At the PBEsol ΔSCF on r2SCAN+rVV10 geometries level, a Si atom (bonded to 4 H) of intact adsorbed SiH4 on Mo(110)-(2×1)-O (θ = 1/2, 3-fold hollow sites) (coverage 0.89 per nm²) (remark: not checked against measurements; at best metastable, as a reacted form is lower) shows a XPS chemical shift of Si 2p3/2 vs. Si bonded to 4 H in SiH4(g) (adsorbate-free surface work function added) of -1.61 eV.
According to r2SCAN on HSE06 geometries, C on Al's site in alpha-Al2O3 [R-3c] (charge 0, spin 1/2, about C3 symmetry, nucleus: C with 3 O at 1.40 Å, part of the defect and with the most spin) has an atomic spin population (Voronoi partitioning) of 0.722 electrons.
At the optB88-vdW//rev-vdW-DF2 level, the reaction AlI* → Al* + I* on Al-terminated Al3Ta(110) (remark: the same calculation in rev-vdW-DF2 missed its lab check; the surface itself rearranges; the saddle has no imaginary mode on a rigid slab) shows a transition-state energy relative to the adsorbed reactant of 0.13 eV.
At the ωB97M-V without VV10//ωB97X-D3(BJ) level, gaseous NiCp(OH) (name: (cyclopentadienyl)(hydroxo)nickel) (remark: not checked against measurements) shows a mean static electronic polarizability volume α′ of 12.1 Å³.
At the RPBE//rev-vdW-DF2 level, c-C(CHCH3)CHCHCHCH on CoAl(110) with mixed Al/Co termination (remark: the same calculation in rev-vdW-DF2 missed its lab check) shows an adsorption energy ΔE_ads (exothermic negative) of -0.79 eV and a formation energy referenced to gas-phase CH4 and H2 of 8.24 eV.
According to r2SCAN+rVV10, a C atom (in C12H16HfN; bonded to H, 2 C and Hf; one of 8 alike) of the adsorbed product of the step O-Hf(MeCp)2(OMe)* + NH3 → O-Hf(MeCp)2(NH2)* + MeOH (earlier: Hf(MeCp)2Me(OMe) binds at O-H and loses Me as CH4) on α-cristobalite SiO2 (101) with silanol number α_OH = 4.9 nm⁻² (single silanols) (coverage 0.61 per nm²) (remark: the product may have lower forms) has a d_C-H of 1.08 Å, a C-C bond distance of 1.42 Å, a d_C-Hf of 2.53 Å and a vertical offset Δz from the highest non-H atom of the pre-adsorption surface of 4.1 Å.
At the a collision-limit estimate on ωB97M(2)//PBE0-D3(BJ) level, the gas-phase reaction SnH2(OMe2) → SnH2 + Me2O (remark: not checked against measurements) shows an upper bound on log10(k∞/s⁻¹) at 200 °C of 9.3, an upper bound on log10(k∞/s⁻¹) at 300 °C of 10.6 and an upper bound on log10(k∞/s⁻¹) at 400 °C of 11.4.
According to ωB97M-V/SMD//B3LYP-D4 with no outer waters, [LaF3(OH)(H2O)3]− in water (distorted capped trigonal prismatic, singlet) has a highest occupied orbital eigenvalue ε_H of -10.206 eV, a lowest unoccupied MO energy (orbital may be spatially diffuse) of 0.518 eV, an implicit solvation energy of -352.2 kJ mol⁻¹ and a dipole moment μ about the centre of mass of 10.71 D.
At the optB88-vdW//r2SCAN+rVV10 level, the reaction Mo(NtBu)2(NMe2)2 → Mo(NtBu)2(NMe2)* + NMe2* (Mo(NtBu)2(NMe2)2 = bis(tert-butylimido)bis(dimethylamido)molybdenum) at a full inhibitor layer of butanal (bound by butanal → C4H7O* + ½ H2; 5.6 per nm²), less one molecule per cell, on pristine (100) surface of TiN (1.78 nm² cell) (remark: not checked against measurements; an unconfirmed saddle) shows an E_TS − E(separated reactants) of 1.26 eV, an energy barrier with respect to the adsorbed state of 2.34 eV and a change in transition-state energy on inhibition, inhibited minus uninhibited, most favourable site on each surface of 3.88 eV.
According to DFT-r2SCAN, an O atom (bonded to 3 In; 3.68 Å from the defect) at an O vacancy (charge +2; the missing O was bonded to 2 In and 1 Ga; nearest metals Ga at 1.9 Å, In at 2.2 Å, In at 2.2 Å, In at 3.4 Å and In at 3.8 Å) in amorphous In-Ga-Zn oxide (In:Ga:Zn = 3:1:1) (remark: such values missed their lab check; a learned potential made the glass; includes a lasting rearrangement of the glass) has a ¹⁷O NMR quadrupolar coupling parameter C_Q of 4.11 MHz and a quadrupolar asymmetry of 0.36.
At the LAK on r2SCAN geometries level, an O atom (bonded to 4 In; 3.49 Å from the defect) at interstitial H (charge -1; as H on metal; nearest metals Zn at 1.6 Å, In at 1.9 Å, In at 2.9 Å, Zn at 3.1 Å and In at 3.5 Å) in indium zinc oxide (amorphous, 5 In per 1 Zn) (remark: such values missed their lab check; a learned potential made the glass; usually not the lowest form at this charge) shows a ¹⁷O NMR quadrupolar coupling parameter C_Q of 1.31 MHz.
According to r2SCAN + SOC, Pd2BiO4 [P-1] (r2SCAN structure, axes a < b < c) (remark: it has a gap, or nearly one, in some functional, so may be no metal) has a ⟨v_F⟩ of 1.68 ×10⁵ m/s.
According to DFT-HSE06, C in an interstitial position paired with substitutional S in Si (charge +1, spin 1/2, about Cs symmetry, nucleus: Si with 1 S at 2.26 Å and 3 Si at 2.32 to 2.38 Å, 3.25 Å from the atom with the most spin, mean of 2 alike) has an atomic spin population (Voronoi partitioning) of 0.034 electrons, an integrated s spin density inside the atomic PAW sphere of 0.003 electrons, a p-projected spin magnetization within the atom's PAW sphere of 0.015 electrons and a N_d↑ − N_d↓ in the atom's PAW sphere of 0.001 electrons.
According to DFT-PBEsol, Sb_2/W2N(001), tetragonal β-Mo2N prototype, unterminated (lowest flat-lying form) (remark: the surface is metastable, as it has a lower form) has a shortest Sb-Sb bond length in the cluster of 2.78 Å, a shortest distance to a surface W atom of 2.76 Å, a cluster net charge from Bader analysis of -0.33 e, a Σm_Hirshfeld over the cluster atoms (spin only) of 0.0 μ_B and an adhesion energy relative to the free cluster frozen in its supported geometry (positive = bound) of 5.21 eV.
According to r2SCAN+rVV10, the ligand transfer F* + BCl3 → Cl* + BFCl2, which hands Cl to a top Zn atom (originally bonded to 4 F and 1 O; already with 1 Cl in place of as many F) on (10-10) surface of fluorinated wurtzite-type ZnO, 11.9 F atoms/nm² (1.34 nm² cell) (remark: the saddle covers only part of the step; the surface is metastable, as it has a lower form) has a r(Cl-Zn) at the TS, bond formed of 3.43 Å, a r(B-F) at the TS, bond formed of 2.00 Å, a r(B-Cl) at the TS, bond broken of 1.80 Å, a r(F-Zn) at the TS, bond broken of 2.01 Å and a lower bound on the imaginary frequency of the first-order saddle point of 179 cm⁻¹.
According to r2SCAN+rVV10//rev-vdW-DF2, SiCl2N(CH3)2(ads) → N(CH3)2(ads) + SiCl2(ads) on mixed-terminated (Co/Si) CoSi(100) (remark: not checked against measurements; the slab's lower magnetic state isn't used) has a reaction energy for separately adsorbed reactants and products of 0.43 eV.